Computed values

adsorbate-free Cu (111) facet, surface Cu atom (bonded to 9 Cu, and to C of the adsorbate; 0.1 Å above the adsorbate-free surface's top heavy atom; one of 3 alike) beside intact adsorbed ScCp3, coverage 1.14 per nm² by r2SCAN+rVV10 (remark: partly dissociated, with a bond stretched by over 18%) -> shortest Cu-Cu bond distance 2.50 Å, longest Cu-Cu bond distance 2.62 Å, d(Cu–C_ads) 2.25 Å